Simulation summary

Task: estimate the HSE06 result for LaAu2InO4 in P-3m1.
Answer: formation energy per atom -1.52 eV/atom

Task: estimate the r2SCAN+D3(BJ) result for In2Bi2Se5 in P-3m1.
Answer: V/N 27.1 Å³/atom

Q: What does LDA give for zircon scandium vanadate?
A: The formation energy per atom is -3.24 eV/atom.

Task: estimate the r2SCAN result for InGa3Al3Sb7 in R3m.
Answer: volumetric mass density 4.970 g/cm^3, ⟨d_NN⟩ 2.674 Å, a-axis lattice constant 4.394 Å, unit-cell parameter c 75.36 Å and average distance from the Sb site to its 4 nearest neighbors 2.692 Å

Q: What does r2SCAN+SOC give for Sr2Lu2Cu2Se3S3 in Cm?
A: The direction-averaged hole mass m_h (harmonic mean) is 0.569 m0 and the SrLuCuSe3–SrLuCuS3 mixing energy (Cmcm endmembers as reference) is 3.656 meV per atom.

Task: estimate the LDA result for BeZnTeS in Pm (remark: doubtful: it includes the strain energy of another functional's geometry).
Answer: formation energy per atom -0.60 eV/atom

Q: What does r2SCAN give for BeCd3SeTe3 in P3m1?
A: The volumetric mass density is 5.512 g/cm^3, the ⟨d_NN⟩ is 2.629 Å, the a-axis lattice constant is 4.384 Å, the unit-cell parameter c is 14.62 Å and the average distance from the Be site to its 4 nearest neighbors is 2.583 Å.

Task: estimate the rVV10 result for LiScBr4 in P2/m.
Answer: bulk modulus B_0 19 GPa

Q: What does HSE06 give for ZrIr2As2 in I4/mmm?
A: The V/N is 17.0 Å³/atom.

Q: What does PBEsol give for HfPt in P4/nmm?
A: The lowest zone-center optical phonon frequency (negative if imaginary) is 68.99 cm⁻¹.

Q: What does vdW-DF-cx give for 2H-tungsten ditelluride?
A: The lowest zone-center optical phonon frequency (negative if imaginary) is 27.02 cm⁻¹.

Q: What does PBEsol give for Cu2HgSnSTe2Se in Cm (remark: without LO-TO splitting)?
A: The highest-frequency Γ mode without LO–TO splitting is 284 cm⁻¹.

Task: estimate the rev-vdW-DF2 result for Ag2SnCdCl6 in R3.
Answer: calculated bandgap 2.51 eV

Task: estimate the r2SCAN result for La2InCuSi2 in P-6m2 (on the lattice of La2AgCuSi2).
Answer: ⟨d_NN⟩ 2.730 Å and average distance from the In site to its 3 nearest neighbors 2.516 Å

Task: estimate the r2SCAN+D3(BJ)-ATM result for SrLu2S2H4 in I4/mmm (remark: without LO-TO splitting).
Answer: highest-frequency Γ mode without LO–TO splitting 1148 cm⁻¹

Task: estimate the r2SCAN+D3(BJ)-ATM result for GaVO4 in Fd-3m.
Answer: calculated smallest direct gap 3.638 eV